First-principles data

1. Mn2C (I4/m): a learned potential, on slabs that it relaxed and DFT didn't average surface energy of the equilibrium crystal shape from slabs relaxed with a machine-learned potential rather than DFT 1.49 J/m², surface area share of the dominant form in the equilibrium morphology (slabs relaxed by ML potential, not DFT) 44 %, Wulff shape flatness (MLIP-relaxed slabs, no DFT relaxation) 1, elongation of the Wulff construction from slabs optimized with a machine learning interatomic potential but not with DFT 1.04, equilibrium morphology sphericity (slabs optimised by ML potential, not by DFT) 0.93
2. Ir2Zn2B (P4/mbm), face: (0 0 1): a learned potential, on slabs that it relaxed and DFT didn't average surface energy of the equilibrium crystal shape from slabs relaxed with a machine-learned potential rather than DFT 2.25 J/m², surface area share of the dominant form in the equilibrium morphology (slabs relaxed by ML potential, not DFT) 42 %, Wulff shape flatness (MLIP-relaxed slabs, no DFT relaxation) 1.08, elongation of the Wulff construction from slabs optimized with a machine learning interatomic potential but not with DFT 1, equilibrium morphology sphericity (slabs optimised by ML potential, not by DFT) 0.97, Wulff area fraction of {001} from slabs relaxed with a machine-learned potential and not with DFT 16 %
3. ZrTiGeO6 (P321): a learned potential, on slabs that it relaxed and DFT didn't average surface energy of the equilibrium crystal shape from slabs relaxed with a machine-learned potential rather than DFT 1.55 J/m², surface area share of the dominant form in the equilibrium morphology (slabs relaxed by ML potential, not DFT) 51 %, Wulff shape flatness (MLIP-relaxed slabs, no DFT relaxation) 1, elongation of the Wulff construction from slabs optimized with a machine learning interatomic potential but not with DFT 1.09, equilibrium morphology sphericity (slabs optimised by ML potential, not by DFT) 0.95
4. MoB6O12 (R-3): a learned potential, on slabs that it relaxed and DFT didn't average surface energy of the equilibrium crystal shape from slabs relaxed with a machine-learned potential rather than DFT 0.61 J/m², surface area share of the dominant form in the equilibrium morphology (slabs relaxed by ML potential, not DFT) 42 %, Wulff shape flatness (MLIP-relaxed slabs, no DFT relaxation) 1.04, elongation of the Wulff construction from slabs optimized with a machine learning interatomic potential but not with DFT 1, equilibrium morphology sphericity (slabs optimised by ML potential, not by DFT) 0.91
5. TiVO4 (P42/m): a learned potential, on slabs that it relaxed and DFT didn't average surface energy of the equilibrium crystal shape from slabs relaxed with a machine-learned potential rather than DFT 0.64 J/m², surface area share of the dominant form in the equilibrium morphology (slabs relaxed by ML potential, not DFT) 36 %, Wulff shape flatness (MLIP-relaxed slabs, no DFT relaxation) 1, elongation of the Wulff construction from slabs optimized with a machine learning interatomic potential but not with DFT 1.8, equilibrium morphology sphericity (slabs optimised by ML potential, not by DFT) 0.89
6. HfVSi (Pnma): a learned potential, on slabs that it relaxed and DFT didn't average surface energy of the equilibrium crystal shape from slabs relaxed with a machine-learned potential rather than DFT 2.72 J/m², surface area share of the dominant form in the equilibrium morphology (slabs relaxed by ML potential, not DFT) 26 %, Wulff shape flatness (MLIP-relaxed slabs, no DFT relaxation) 1.01, elongation of the Wulff construction from slabs optimized with a machine learning interatomic potential but not with DFT 1.04, equilibrium morphology sphericity (slabs optimised by ML potential, not by DFT) 0.96
7. CaFe3B2 (P6/mmm): a learned potential, on slabs that it relaxed and DFT didn't average surface energy of the equilibrium crystal shape from slabs relaxed with a machine-learned potential rather than DFT 2.06 J/m², surface area share of the dominant form in the equilibrium morphology (slabs relaxed by ML potential, not DFT) 23 %, Wulff shape flatness (MLIP-relaxed slabs, no DFT relaxation) 1.15, elongation of the Wulff construction from slabs optimized with a machine learning interatomic potential but not with DFT 1, equilibrium morphology sphericity (slabs optimised by ML potential, not by DFT) 0.97
8. Li4MoFe8 (I4/m): a learned potential, on slabs that it relaxed and DFT didn't average surface energy of the equilibrium crystal shape from slabs relaxed with a machine-learned potential rather than DFT 1.37 J/m², surface area share of the dominant form in the equilibrium morphology (slabs relaxed by ML potential, not DFT) 61 %, Wulff shape flatness (MLIP-relaxed slabs, no DFT relaxation) 1, elongation of the Wulff construction from slabs optimized with a machine learning interatomic potential but not with DFT 1.44, equilibrium morphology sphericity (slabs optimised by ML potential, not by DFT) 0.89